Task: estimate the HISS + transition-state theory with a kT/h prefactor result for an O vacancy near the amorphous-Al$_{2}$O$_{3}$/bixbyite-In$_{2}$O$_{3}$(001) interface (4.8 Å into the bixbyite In2O3 from interface 2, total charge 0, reaction: the O vacancy + H2 → 2 H on its cations) (remark: one path at one site in one model; not checked against measurements).
Answer: log10 of the zero-point-corrected forward rate per second (at 125 °C) 5.8, log10 of the zero-point-corrected forward rate per second (at 400 °C) 8.9, log10 of the zero-point-corrected reverse rate per second (at 125 °C) -8.2 and log10 of the zero-point-corrected reverse rate per second (at 400 °C) 0.6

Q: What does HISS + transition-state theory with a kT/h prefactor give for a near-interface Si dangling bond with two O and one Si back-bonds at SiO$_{2}$ on Si(110) (1.4 Å into the amorphous SiO2 from interface 1, total charge 0, reaction: Si• + HCl → Si-Cl + H) (remark: one path at one site in one model; not checked against measurements)?
A: The log10 of the zero-point-corrected forward rate per second (at 125 °C) is 4.5, the log10 of the zero-point-corrected forward rate per second (at 400 °C) is 8.2, the log10 of the zero-point-corrected reverse rate per second (at 125 °C) is 0.9 and the log10 of the zero-point-corrected reverse rate per second (at 400 °C) is 6.1.